{"formula": "IrYF6", "sg": "R-3, No. 148", "xc": "LC-ωPBE", "computed smallest valence-to-conduction band gap at the same k-point [eV]": 10.62}
{"formula": "CdBe3S3Te", "sg": "R3m, No. 160", "xc": "HSE06 hybrid DFT", "computed smallest valence-to-conduction band gap at the same k-point [eV]": 2.259}
{"formula": "carbonyl sulfide", "sg": "R3m, No. 160", "case": "(10-10)-plane biaxial strain: -1%", "xc": "HSE06+D3", "computed smallest valence-to-conduction band gap at the same k-point [eV]": 6.342}
{"formula": "PbTa2O2F8", "sg": "P-1", "xc": "HSE06 hybrid DFT", "computed smallest valence-to-conduction band gap at the same k-point [eV]": 6.074}
{"formula": "NiPbH6", "sg": "R-3m, No. 166", "xc": "TPSSh", "computed smallest valence-to-conduction band gap at the same k-point [eV]": 3.177}
{"formula": "Mg2Zn2S2TeSe", "sg": "Pm, No. 6", "case": "same cell size and shape as Mg2Cd2S2TeSe", "xc": "SOGGA11-X", "computed smallest valence-to-conduction band gap at the same k-point [eV]": 3.579, "optical transition energy (median) [eV]": 8.200}
{"formula": "CaH2S2", "sg": "P-3m1, No. 164", "xc": "HSE06 hybrid DFT", "computed smallest valence-to-conduction band gap at the same k-point [eV]": 5.015}
{"formula": "La4SeS3O4", "sg": "Cm", "case": "at 2 GPa", "xc": "HSE06@PBE", "computed smallest valence-to-conduction band gap at the same k-point [eV]": 2.832}